First-principles data

Formula, Space group, Case, Functional, Remark, Result, measured
15R-SiC, R3m, +0.75% shear strain between [11-20] and [1-100], AK13, doubtful, effective mass of electrons 0.39 m₀, "unstrained SiC (15R, R3m): electron mass = 1 m_e"
Cu2AgAlNi12, "P-1, No. 2", ε_biax = +3% in the (010) plane, HSE12, -, magnetic moment per atom 0.68 μ_B/atom, -